Crystal	Symmetry	Case	Theory	Remark	Result
Hf9N10H2	P-3m1	-	DFT (r2SCAN)	-	ρ<sub>calc</sub> 12.39 g/cm3; formation energy ΔE<sub>cp</sub> relative to the most competing phases 41 meV/atom; atomisation energy per atom 6.93 eV per atom; DOS at E<sub>F</sub> 0.12 per eV per atom
tetragonal ZnW<sub>3</sub>Zr(001) surface	P4/nmm, No. 129	-	DFT (r2SCAN)	-	γ<sub>surf</sub> 1.2 J/m^2
hexagonal ZnNiLa(10-10) surface	P-62m, No. 189	spin-unpolarized	DFT (PBEsol)	-	γ<sub>surf</sub> 1.1 J/m^2
Li15Mg3N7	P3m1	-	DFT (r2SCAN)	-	calculated band gap 1.6 eV
hexagonal PdCa<sub>27</sub>C<sub>27</sub>Se<sub>8</sub>	P-6m2, No. 187	-	B3LYP	-	calculated band gap 2.2 eV
Fe6Co4AuGa	P4/mmm	-	DFT (r2SCAN)	-	shear modulus of elasticity 77 GPa; elastic modulus 202 GPa
VCo3Cu	R-3m	-	DFT (r2SCAN)	the magnetic order is undecided	maximum on-site magnetic moment 1.50 μB; spontaneous magnetization 0.00 T; magnitude of the spin polarisation P at the Fermi energy 0.00 %
orthorhombic AlZr<sub>2</sub>N	Cmcm, No. 63	V<sub>N</sub><sup>0</sup> defect	DFT (r2SCAN)	-	net moment change per monovacancy (ΔM<sub>vac</sub>) 0.00 μB